Simulation summary

r²SCAN with hybrid band edges gives the a-BScO$_3$–GaN interface (remark: a learned potential made the glass) a VBO (GaN relative to BScO$_3$) of 1.293 eV.

r²SCAN+rVV10 predicts that F-43m ZnSe(110)/P4$_2$/mnm GeO$_2$(110) has a work per unit area to separate the interface into two free surfaces of 0.31 J m⁻², a closest atomic contact across the interface of 2.11 Å and an interfacial dipole of 0.03 eV.